Computed values

crystal; symmetry; case; theory; remark; ρ_film (5 nm, 295 K) [μΩ-cm]; ρ_film (10 nm, 295 K) [μΩ-cm]; ρ_film (20 nm, 295 K) [μΩ-cm]
L12 TaRh3; Pm-3m; (110) top surface, current in that plane and perpendicular to [001], single crystal with fully diffuse surfaces; r2SCAN + a Boltzmann size-effect model; "not checked against measurements; its bulk resistivity comes from a calculation that missed its lab check"; 17.1; 13.2; 10.9